| formula | case | functional | central atom–ligand distance d(In–C) [Å] | central atom–ligand distance d(In–N) [Å] | C–In–C interatomic angle [deg] | θ(C–In–N) [deg] | N–In–N interatomic angle [deg] |
|---|---|---|---|---|---|---|---|
| gaseous InMe2(iPr-amd) | name: (N,N'-diisopropylacetamidinato)dimethylindium | ωB97X-D3(BJ) | 2.145 | 2.217 | 131 | 111 | 60 |